Computed values

With LAK, we obtain for tetragonal Mo2C in I4/mcm a DOS within ~0.4 eV of EF of 0.547 states/eV per atom.

With GGA-PBEsol, we obtain for orthorhombic HfZr5Si3 in Amm2 a DOS within ~0.4 eV of EF of 0.750 states/eV per atom, a Voigt–Reuss–Hill shear modulus of 76.10 GPa, a Hill Young's modulus EH of 192.4 GPa, a highest Gamma-point phonon wavenumber of the calculated cell of 410.1 cm^-1, a ΔE_mix vs. P-62m Hf2Si and P-62m Zr2Si of -12.20 meV/atom and a Poisson's ratio (Voigt–Reuss–Hill average) of 0.264.

With GGA-PBEsol, we obtain for the V_Pt^× defect in orthorhombic RhPt2B in Pmmn (simulation box of 32 atoms) a DOS within ~0.4 eV of EF of 0.705 states/eV per atom.

Calculations on the V_Ru^× defect in tetragonal MoRu4Al3 in P4/mmm (simulation box of 32 atoms) with HSE06 yield a DOS within ~0.4 eV of EF of 0.264 states/eV per atom.

Calculations on the V_Ge^× defect (next to 4 Ge, 5 Pd and 1 Zr) in monoclinic ZrPd3Ge3Si in Pm (simulation box of 32 atoms) with r²SCAN yield a DOS within ~0.4 eV of EF of 0.483 states/eV per atom.

With r²SCAN, we obtain for the Zr_Hf defect in tetragonal HfNbAu in P4/nmm (1 out of 8) a DOS within ~0.4 eV of EF of 0.742 states/eV per atom.

With r²SCAN, we obtain for monoclinic Zr5TaRu8Ga2 in P2/m a DOS within ~0.4 eV of EF of 0.272 states/eV per atom and a ΔE_mix vs. R-3m Zr3Ru4Ga and R-3m Ta3Ru4Ga of -34.88 meV/atom.

Calculations on the Y_Ta defect in 1T-TaS2 (1 out of 9) with GGA-PBEsol yield a DOS within ~0.4 eV of EF of 0.440 states/eV per atom.